First-principles data

InTi4N3 (space group P6_3/mmc) / r2SCAN / lowest Drude plasma frequency in any crystal direction 1.35 eV / plasma frequency maximized over polarization directions 1.56 eV / bulk resistivity times mean free path, ρ_0λ 65.4 10⁻¹⁶ Ω m² / resistivity–mean free path product along the most favorable axis 56.2 10⁻¹⁶ Ω m² / highest ρλ among the transport axes 71.3 10⁻¹⁶ Ω m² / root-mean-square band velocity at E_F 2.49 10⁵ m/s
SrAuSi (space group P-6m2) / r2SCAN / net magnetization 0.00 μB per atom
Cu3Si4P7 (space group Imm2) / r2SCAN / formation energy from the elements -0.22 eV/atom
CaSn2(BO3)2 (space group P-3) / r2SCAN / V/N 15.7 Å3/atom